Computed values

compound  symmetry  system  theory  result
Li$_{2}$PbI$_{4}$  C2/m, No. 12  -  rev-vdW-DF2  formation energy -1.2 eV/atom
Ge$_{2}$N$_{2}$S  I4/mmm, No. 139  -  r2SCAN+SOC  volume 16 Å³/atom
Sc$_{2}$NiZn  Fm$\bar{3}$m, No. 225  -  GGA-PBEsol  bulk modulus 100 GPa
Na$_{2}$CdGeSe$_{4}$  I$\bar{4}$2m, No. 121  -  HSE  computed band gap 2.4 eV
cubic Na$_{2}$S  -  -  PET-OMAD-S (machine-learned potential)  longitudinal speed of sound in a polycrystal 5.129 km/s; transverse speed of sound in a polycrystal 2.912 km/s; elastic Debye temperature 339.1 K
ZnHfO$_{3}$  R$\bar{3}$, No. 148  -  r2SCAN+D3(BJ)  mean electronic relative permittivity 4.328; long-wavelength refractive index (mean over directions) 2.080; birefringence (extraordinary less ordinary index) -0.121
Pb$_{5}$SSe$_{3}$Te  R3m, No. 160  -  LDA  formation energy -0.6 eV/atom
TaGeSe$_{2}$  P$\bar{6}$m2, No. 187  -  r²SCAN  density of states within about 0.2 eV of the Fermi level 0.420 states/eV per atom; mean Fermi velocity 4.625 10⁵ m/s; Drude plasma energy (mean over directions) 3.995 eV; Drude plasma energy (in the basal plane) 4.593 eV; Drude plasma energy (along c) 2.389 eV; resistivity times mean free path, ρλ (mean over directions) 17.21 10⁻¹⁶ Ω m²
LaScCN$_{2}$O$_{2}$  P3m1, No. 156  -  HSE  computed band gap 4.8 eV
Y$_{2}$O$_{2}$Te  I4/mmm, No. 139  (110) plane strained biaxially by +0.8%  B3PW91  computed band gap 2.1 eV
ZrGeS3Te  P3m1  -  HSE  computed band gap 0.0 eV
HfTa$_{3}$Nb$_{2}$Au$_{2}$  I4mm, No. 107  -  RPA@r2SCAN  formation energy -0.1 eV/atom